Calculated properties

## glassy InGaZnO4, O atom (neighbours Ga at 1.91 Å (which has 4 O), In at 2.21 Å (4 O), In at 2.33 Å (6 O), In at 2.42 Å (6 O); 1.95 Å from the defect) at an O vacancy (charge +2; the missing O was bonded to 3 In and 1 Zn; nearest metals In at 2.2 Å, Zn at 2.3 Å, In at 2.4 Å, In at 2.6 Å and Ga at 3.1 Å)
r2SCAN with half a core hole results
remark: such values missed their lab check; a learned potential made the glass
O K-edge XANES onset shift (same atom, with defect minus without): -0.08 eV
shift of the intensity-weighted mean energy of the O K-edge absorption vs. the same atom with the defect absent: -0.52 eV